Computed values

Within r²SCAN+rVV10, C7H7N5 in P21/c is found to have a mean Bader basin volume (C) of 8.9 Å³, a mean Bader basin volume (H) of 5.4 Å³ and a mean Bader basin volume (N) of 15.1 Å³.
Within r²SCAN+rVV10, Cs2TcI5Br in I4mm is found to have a mean Bader basin volume (Cs) of 38.3 Å³, a mean Bader basin volume (Tc) of 15.6 Å³, a mean Bader basin volume (I) of 45.6 Å³ and a mean Bader basin volume (Br) of 38.9 Å³.
Within r2SCAN, Cr3Ni6Rh2 in P-1 is found to have a mean Bader basin volume (Cr) of 10.1 Å³, a mean Bader basin volume (Ni) of 11.6 Å³ and a mean Bader basin volume (Rh) of 14.8 Å³.
Tl2V5O13 in I4mm was studied in r²SCAN+U, where its mean Bader basin volume (Tl) equals 29.0 Å³, its mean Bader basin volume (V) equals 7.7 Å³ and its mean Bader basin volume (O) equals 16.8 Å³.
Within r2SCAN, RhPtSb2 in P-3m1 is found to have a mean Bader basin volume (Rh) of 17.8 Å³, a mean Bader basin volume (Pt) of 21.1 Å³ and a mean Bader basin volume (Sb) of 20.4 Å³.
FeScF6 in R-3 was studied in r²SCAN+U, where its mean Bader basin volume (Fe) equals 7.2 Å³, its mean Bader basin volume (Sc) equals 8.2 Å³ and its mean Bader basin volume (F) equals 15.6 Å³.
Within r2SCAN, ErAl2Ge2 in P-3m1 is found to have a mean Bader basin volume (Er) of 16.9 Å³, a mean Bader basin volume (Al) of 9.1 Å³ and a mean Bader basin volume (Ge) of 33.3 Å³.
Within r2SCAN, Sc4Ta2In3C3 in C2/c is found to have a mean Bader basin volume (Sc) of 10.9 Å³, a mean Bader basin volume (Ta) of 16.1 Å³, a mean Bader basin volume (In) of 28.8 Å³ and a mean Bader basin volume (C) of 15.0 Å³.
GaAl3Sb4 in P-43m was studied in r²SCAN+rVV10, where its mean Bader basin volume (Ga) equals 20.5 Å³, its mean Bader basin volume (Al) equals 10.1 Å³ and its mean Bader basin volume (Sb) equals 45.3 Å³.
Within r²SCAN+U, Na4MnTeO6 in C2 is found to have a mean Bader basin volume (Na) of 7.9 Å³, a mean Bader basin volume (Mn) of 10.5 Å³, a mean Bader basin volume (Te) of 8.8 Å³ and a mean Bader basin volume (O) of 15.2 Å³.
Within r2SCAN, Ni8As2P in C2/m is found to have a mean Bader basin volume (Ni) of 10.5 Å³, a mean Bader basin volume (As) of 14.2 Å³ and a mean Bader basin volume (P) of 12.3 Å³.
Within r2SCAN, SrPd2GaAl in P4/nmm is found to have a mean Bader basin volume (Sr) of 18.4 Å³, a mean Bader basin volume (Pd) of 26.5 Å³, a mean Bader basin volume (Ga) of 17.2 Å³ and a mean Bader basin volume (Al) of 11.1 Å³.
Within r2SCAN, Th2Pt3CuAl4 in P-4m2 is found to have a mean Bader basin volume (Th) of 22.3 Å³, a mean Bader basin volume (Pt) of 31.7 Å³, a mean Bader basin volume (Cu) of 18.6 Å³ and a mean Bader basin volume (Al) of 7.5 Å³.
Y4RuAg in F-43m was studied in r2SCAN, where its mean Bader basin volume (Y) equals 21.0 Å³, its mean Bader basin volume (Ru) equals 35.4 Å³ and its mean Bader basin volume (Ag) equals 33.1 Å³.
Ta7Ru6B8 in P6/m was studied in r2SCAN, where its mean Bader basin volume (Ta) equals 11.8 Å³, its mean Bader basin volume (Ru) equals 15.5 Å³ and its mean Bader basin volume (B) equals 8.5 Å³.
Within r2SCAN, Sc3Zr3In in P63/m is found to have a mean Bader basin volume (Sc) of 15.1 Å³, a mean Bader basin volume (Zr) of 27.5 Å³ and a mean Bader basin volume (In) of 36.3 Å³.